Crystal & Symmetry & Functional & Remark & Highest-frequency Γ mode without LO–TO splitting [1/cm] \\
\hline
Ge2NiPtTi2 & R3m & GGA-PBEsol & without LO-TO splitting & 295 \\
B2Si2U3 & I4/mmm & MACE-MPA-0 (machine-learned potential) & without LO-TO splitting & 670 \\
GaGeZn2 & Pmma & GGA-PBEsol & without LO-TO splitting & 172 \\
AuCa2IO2 & R-3m & GGA-PBEsol & without LO-TO splitting & 595 \\
Pd7Tl & Fm-3m & HSE & without LO-TO splitting & 206 \\
Lu6Se5 & C2/m & GGA-PBEsol & without LO-TO splitting & 205 \\
NiV & Pm-3m & GGA-PBEsol & without LO-TO splitting & 168 \\
SnCu2Zn3O6 & P31m & MACE-MPA-0 (machine-learned potential) & without LO-TO splitting & 528 \\
GaLiS2 & I-42d & PET-OMat-S+D3(BJ) (machine-learned potential) & without LO-TO splitting & 406 \\
AlC2GeTi4 & P-6m2 & PET-OMat-S (machine-learned potential) & without LO-TO splitting & 639 \\
Sn3Zn3Se5Te & P3m1 & SevenNet-0 (machine-learned potential) & without LO-TO splitting & 196 \\
ordered Ba0.5Sr0.5Al2Te2Se2 & C222 & MACE-MPA-0 (machine-learned potential) & without LO-TO splitting & 374 \\
AgBaCl6 & C2/m & PET-MAD-S 1.6 (machine-learned potential) & without LO-TO splitting & 268 \\
Cu5In2 & Cccm & GGA-PBEsol & without LO-TO splitting & 234 \\
Co2TiZn3 & Cmmm & PET-OMat-S (machine-learned potential) & without LO-TO splitting & 305 \\
Pt5SiZn & P4/mmm & SG4 & without LO-TO splitting & 391 \\